DFT results

Formula, System, Theory, Remark, "Total energy difference, heaped or upright configuration minus flat-lying configuration [eV]"
"6-atom W cluster on the hydroxylated m-HfO2 (-111) surface, with terminal and bridging OH coverages of 2.3 and 2.3 nm⁻²", not reacted with the substrate, r2SCAN+rVV10, this method missed its lab check; rests on an intact structure that is metastable against reacting with the surface; a lower structure may have been missed; the flat form isn't level, -2.90
"Bi_3/β-Si3N4(10-10), NH2 density 4.5 nm⁻², NH density 4.5 nm⁻²", not reacted with the substrate, GGA-PBEsol, the same calculation in r2SCAN+rVV10 missed its lab check, -0.17